V2N (divanadium nitride) (space group No. 162), Re interstitial migration | r2SCAN | net atomic charge of Re from Bader analysis, lowest-energy state -1.49 e | magnetic moment of the rhenium atom in the minimum-energy configuration 0 μB | relaxation volume in the lowest-energy state 19.5 Å^3 | minimum Re-V distance in the ground state 2.15 angstrom